Calculated properties

compound, space group, case, method, remark, calculated bandgap [eV], measured
CsCl-type MnRh, -, magnetic ordering: UUD, LDA, -, 0.00, -
triclinic ScPS2Se2, P1, -, GW (G0W0 from r2SCAN), -, 2.20, -
tetragonal TeS2, P41212, -, HSE12, -, 2.05, -
C15 ScCo2, -, -, HSE06, doubtful: the cell isn't fully relaxed, 0.00, "band gap = 0 eV (MgCu2 type, a metal, no gap)"
orthorhombic LiTaO3, Cmcm, -, GW (G0W0 from PBE), -, 5.74, LiTaO3 (R3c): band gap = 4.6 eV
tetragonal Rb2TiBr5, P4/mmm, -, PBEsol, -, 0.00, -
trigonal Ti2SnSe6, P-31m, at 2 GPa, PBEsol+DMFT, -, 0.00, -
trigonal Sc4TiMnPt6, P-3m1, -, r2SCAN, -, 0.00, -
K4IrS4, C2/m, -, HSE06, not the ground state; doubtful, 0.66, -
InSbTe3, Cmc21, -, PBEsol0, -, 0.93, -
orthorhombic Nd2Co2Al, Immm, at 5 GPa, SOGGA, doubtful, 0.00, -
Rb2PdF3I, Amm2, -, HSEsol, -, 2.05, -
hexagonal HgTe, P63/mmc, at 1 GPa, vdW-DF2, -, 0.00, HgTe (phase not stated) at ambient pressure: band gap = 0.0 eV (zero-gap material)
monoclinic La4OsRhFe2Si8, Cm, -, HSE06, -, 0.00, -
C2H6Cl2STe, P21, on the lattice of C2H6Cl2SSe, HSEsol, -, 3.32, -
GeSiC, I-4m2, "+3% biaxial strain in the (001) plane, other dimensions held", r2SCAN, doubtful: the gap is so narrow that the bands may be crossed or inverted, 0.06, -
tetragonal TaTiMoPd, P4mm, -, r2SCAN, -, 0.00, -
orthorhombic ZrTiTe4, Cmc21, at 1.5 GPa, rev-vdW-DF2, -, 0.00, -
CoAu3Sn4, P-3m1, -, HSE12s+SOC, -, 0.00, -
rhombohedral V2Hf2C3, R3m, -, PBEsol, -, 0.00, -
rhombohedral Ba2CoB2O6, R-3m, under biaxial strain of +1.2% in the (0001) plane, optB88-vdW, -, 0.00, -
VSe, P63/mmc, -, WC, not the ground state, 0.00, -
monoclinic SbAs5S3Se6, Cm, +1.5% [100] uniaxial strain, HSE06+D3(BJ), -, 0.98, -
orthorhombic C18Br6, Fdd2, at 4.5 GPa, HSE06+D3(BJ), -, 1.72, -
monoclinic Ag6Si2O7, P2/c, +1.5% [010] uniaxial strain, GW (G0W0 from PBEsol), -, 1.09, -
orthorhombic TaWC2, Imm2, -, PBEsol, -, 0.00, -
hexagonal NaPdSb, P63/mmc, -, r2SCAN+SOC, -, 0.00, -
Mg2C, Fm-3m, +1% uniaxial strain along [111], HSE06, -, 1.39, -
L10 VRh, -, +1% [100] uniaxial strain, HSE06, -, 0.00, -
rhombohedral VS2H, R3m, -, HSE06+D3, -, 1.72, -
monoclinic VSn2PtS8, P2/m, -3.6% [100] uniaxial strain, OFR2, -, 0.00, -
tetragonal Ca5Pt2Sn, I4/mcm, cell parameters taken from Sr5Pt2Sn, HSE06, -, 0.00, -